Calculated properties

| crystal | symmetry | system | method | remark | result |
|---|---|---|---|---|---|
| indium phosphide InP | - | C_P–O_P complex, charge 0, Cs symmetry, local vibrational mode: the 4th highest of 6 | DFT (r2SCAN) | the structure may be metastable in r2SCAN | share of the mode's kinetic energy (on the defect's O) 0.91; angle of the motion from a ⟨111⟩ direction (for the defect's O) 20 degrees |
| gallium arsenide GaAs | - | As_Ga–C_As complex, charge +1, C3v symmetry, local vibrational mode: the 2nd highest of 2, mainly a stretch of As-C | DFT (r2SCAN) | - | share of the mode's kinetic energy (on the defect's C) 0.94; share of the mode's kinetic energy (on an As 2.02 Å from the defect's C) 0.03; angle of the motion from a ⟨111⟩ direction (for the defect's C) 0 degrees |
| gallium nitride GaN | - | Al_Ga–Vac_Ga complex, charge -1, C1 symmetry, local vibrational mode: the 5th highest of 5, in a phonon gap | DFT (r2SCAN) | - | share of the mode's kinetic energy (on the defect's Al) 0.34; share of the mode's kinetic energy (on a nearby N, the highest in share of 3 such) 0.11; share of the mode's kinetic energy (on a nearby N, the 2nd highest in share of 3 such) 0.07; share of the mode's kinetic energy (on a nearby N, the 3rd highest in share of 3 such) 0.06; share of the mode's kinetic energy (on an N 1.91 Å from the defect's Al, the higher in share of 2 such) 0.03; share of the mode's kinetic energy (on a nearby Ga) 0.03 |
| 2H-WSe₂ | - | O_Se–P_Se complex, 2H polytype, at the measured lattice, charge -1, C3v symmetry, local vibrational mode: the highest of 5 | DFT (r2SCAN) | - | share of the mode's kinetic energy (on the defect's O) 0.89; share of the mode's kinetic energy (on the defect's P) 0.07; angle of the motion from the c axis (for the defect's O) 1 degrees |
| wurtzite ZnO | P63mc | Na on Zn's site next to S on O's site, charge +3, C1 but nearly Cs symmetry, local vibrational mode: the 5th highest of 6 found about its light atoms, in a phonon gap | DFT (r2SCAN) | further local modes may be missing | share of the mode's kinetic energy (on a Na 2.65 Å from the defect's S) 0.42; share of the mode's kinetic energy (on the defect's S) 0.15; share of the mode's kinetic energy (on an O 1.63 Å from the defect's S, the higher in share of 2 such) 0.14; share of the mode's kinetic energy (on an O 1.63 Å from the defect's S, the lower in share of 2 such) 0.08; share of the mode's kinetic energy (on a nearby O) 0.08 |